First-principles data

NaLi2Ti6B14 (space group R-3m) was studied in DFT-r2SCAN, where its V/N equals 9.9 Å³ per atom. CrHfNb10Te16 (space group Pm) was studied in DFT-r2SCAN, where its mass density equals 7.05 g/cc, its E_compound − E_competing phases equals 42 meV atom⁻¹, its energy of cohesion equals 4.50 eV atom⁻¹ and its electronic density of states at the Fermi level N(E_F) equals 0.38 per eV per atom.